Simulation summary

DFT-HSE06 run on Zn2Hg3Mg3O8 (P4mm) finished: calculated band gap = 0.00 eV
DFT-HSE06 run on Al5CoLa (P4/mmm) finished: DOS within ~0.2 eV of E_F = 0.214 states/eV per atom, Hill shear modulus = 70.56 GPa, Hill-averaged Young's modulus = 167.9 GPa, C11 = 192.9 GPa, C12 = 43.82 GPa, C13 = 34.39 GPa
r²SCAN0 run on stannite-type SnHgCu2Te4, +0.75% biaxial strain in the (001) plane finished: calculated band gap = 1.25 eV
MACE-MPA-0 (machine-learned potential) run on PdPtHf2 (Cmmm) finished: volume = 18.4 Å³ per atom
DFT-r2SCAN run on RbBrCl2 (P63/mmc) finished: volume = 45.2 Å³ per atom
DFT-PBEsol run on Fe2Pd3Ag (P4/mmm) finished: DOS within ~0.4 eV of E_F = 0.743 states/eV per atom, spin polarisation near the Fermi level = -52.51 %, maximum zone-centre vibrational frequency of the computational cell = 255.8 cm⁻¹, maximum site-projected spin moment = 2.998 μ_B
TASK run on TaHf3N4 (Pmm2), +0.75% uniaxial strain along [100] finished: DOS within ~0.2 eV of E_F = 0.290 states/eV per atom
DFT-r2SCAN run on IrRuCaSi2 (I-4m2) finished: electrical resistivity at 300 K = 24.9 uOhm cm
RS-DDH run on BeO (F-43m) finished: calculated band gap = 10.01 eV [observed: BeO (P63mc): band gap 10.4 eV]
DFT-r2SCAN run on TaNi6Al (P4/mmm) finished: wavenumber of the lowest-lying optical phonon at the Brillouin zone centre (negative if imaginary) = 144.2 cm⁻¹
DFT-PBEsol run on AlIn3S4 (Pm-3m) finished: bulk elastic modulus = 70 GPa
DFT-PBEsol run on Zn3Hf (P4/mmm) finished: DOS within ~0.2 eV of E_F = 0.427 states/eV per atom, Hill shear modulus = 46.56 GPa, Hill-averaged Young's modulus = 122.1 GPa, C11 = 140.3 GPa, C12 = 95.51 GPa, C13 = 91.99 GPa
DFT-PBEsol run on WC-type NbN (remark: doubtful) finished: ab-plane electron-phonon resistivity at room temperature = 27.71 uOhm cm, phonon-induced electrical resistivity in the c direction at room temperature = 38.74 uOhm cm, e-ph coupling constant = 0.101, electron mean free path (EMFP) at room temperature = 20.21 nm [observed: NbN (cubic, Fm-3m): resistivity 58 μΩ cm; NbN (phase not stated): resistivity 78 μΩ cm, electron–phonon coupling constant 0.95 (femtosecond pump-probe reflectivity)]
DFT-r2SCAN run on KLiMgSe2 (I-4m2) (remark: doubtful: two programs disagree under PBEsol) finished: average κ_L at room temperature = 1.625 W/(m·K), lattice thermal conductivity κ_⊥ (normal to c) at room temperature = 2.090 W/(m·K), κ_l,avg (300 K, no isotope scattering) = 1.673 W/(m·K)
DFT-r2SCAN run on Al2NiPt (P4/mmm) finished: DOS within ~0.2 eV of E_F = 0.355 states/eV per atom, mean Fermi velocity ⟨v_F⟩ = 7.547 10⁵ m/s, direction-averaged Drude plasma frequency = 7.080 eV, free-carrier plasma energy in the ab plane = 7.181 eV, ω_p ∥ c = 6.875 eV, mean ρ_0 × λ over crystal directions = 8.398 10⁻¹⁶ Ω m²
PET-OMAD-S (machine-learned potential) run on TaTi5 (P-62m) finished: heat of formation = 0.03 eV/atom